Calculated properties

- pristine Si-N bond near the interface of nitrided SiO₂ on the Si(001) substrate, 1.5 Å into the amorphous SiO2 from interface 1, total charge 0, reaction: Si-N + NH3 → Si-NH2 + H-N: DFT (r2SCAN) (remark: one path at one site in one model; the bonds that change differ from those named; not checked against measurements) energy of the initial state relative to the neutral site alone and NH3 in the gas 1.40 eV, energy of the transition state relative to the neutral site alone and NH3 in the gas 2.13 eV, energy of the final state relative to the neutral site alone and NH3 in the gas 1.88 eV
- a regular Si-Si bond near the interface of SiO2 on Si0.5Ge0.5(001) strained to Si, 1.6 Å into the Si0.5Ge0.5 from interface 1, total charge 0, reaction: Si-Si + NH3 → Si-NH2 + H-Si: r2SCAN+rVV10 (remark: one path at one site in one model; an end point may not be fully relaxed; the start differs between HSE06 and r2SCAN; not checked against measurements) energy of the initial state relative to the neutral site alone and NH3 in the gas 0.08 eV
- O vacancy near the interface of SiO₂ on polar 4H-SiC surfaces, 3.5 Å into the amorphous SiO2 from interface 1, the Si face, (0001), of 4H-SiC against SiO2, total charge 0, reaction: Si-Si + NH3 → Si-NH2 + H-Si: r2SCAN+rVV10 (remark: one path at one site in one model; the bonds that change differ from those named; not checked against measurements) energy of the initial state relative to the neutral site alone and NH3 in the gas -0.90 eV, energy of the final state relative to the neutral site alone and NH3 in the gas -1.30 eV
- O vacancy near the interface of monoclinic HfO₂ with its (001) face on amorphous SiO₂, 6.0 Å into the amorphous SiO2 from interface 1, total charge 0, reaction: Si-Si + NH3 → Si-NH2 + H-Si: DFT (r2SCAN) (remark: one path at one site in one model; not checked against measurements) energy of the initial state relative to the neutral site alone and NH3 in the gas 0.02 eV, energy of the transition state relative to the neutral site alone and NH3 in the gas 1.92 eV, energy of the final state relative to the neutral site alone and NH3 in the gas -0.33 eV
- regular near-interface Ge-Ge bond in a nitrided-GeO₂/Ge(001) stack, 1.1 Å into the Ge from interface 2, total charge 0, reaction: among the atoms of Ge-Ge + NH3, a step that breaks Ge-N, Ge-Ge and N-H and forms Ge-H, Ge-H, Ge-O and Ge-N: DFT (r2SCAN) (remark: one path at one site in one model; an end point may not be fully relaxed; the path dips below its start; not checked against measurements) energy of the initial state relative to the neutral site alone and NH3 in the gas 0.52 eV